Simulation summary

| compound | symmetry | case | method | remark | result |
|---|---|---|---|---|---|
| Ni2NbTaTi2Ge10 | I4/mmm, tetragonal | - | PBEsol | - | minimum optical phonon frequency ω_min at the Γ point (imaginary modes negative) -90.12 cm^-1 |
| Mg2Be4SeTe5 | Cm, monoclinic | - | r2SCAN | - | minimum first-shell coordination distance d_min of Te 2.404 Å; maximum distance from Te to its first-shell neighbors 2.776 Å |
| In2Ga3Al2As7 | R3m | - | r2SCAN | - | computed minimum direct band gap 0.512 eV |
| Sr2Au3ZnGa4 | P-4m2 | - | HSE06 | - | ΔHf -0.54 eV per atom |
| BaCaMg4P4 (barium calcium magnesium phosphide) | Cmmm, orthorhombic | - | HSE06 | - | computed minimum direct band gap 1.704 eV |
| Y2Cu4As5 (yttrium copper arsenide) | I4/mmm, tetragonal | - | PBEsol | - | ΔHf -0.61 eV per atom |
| WMoRu5Ir intermetallic | P1, triclinic | - | r2SCAN | - | ΔHf -0.15 eV per atom |
| Fe2Sr2OSe2F2 | I4/mmm, tetragonal | spins ferromagnetic | r2SCAN | - | atomic volume 17.3 Å3/atom |
| Ni2AuZn intermetallic | I4/mmm, tetragonal | - | LDA | doubtful: the average over energy may be far from the value at the Fermi level itself, and can even change the other way | D(E) averaged from about 0.2 eV below to about 0.2 eV above EF 0.889 states/eV per atom |
| IrRh2Co2Cu3 | Fmmm | - | MACE-MPA-0 (machine-learned potential) | - | Hill shear modulus 79.80 GPa; E_Hill 210.5 GPa; νH 0.319; polycrystalline longitudinal sound velocity 5.118 km s⁻¹; polycrystalline transverse sound velocity 2.639 km s⁻¹; Debye temperature derived from elastic moduli 376.1 K |
| Sc3TiSn2N2 (scandium titanium tin nitride) | P3m1, trigonal | - | mBEEF | doubtful: it includes the strain energy of another functional's geometry | ΔHf -1.28 eV per atom |
| C4H8N2O4 | C2/m, monoclinic | - | LDA | - | computed band-gap energy 2.79 eV |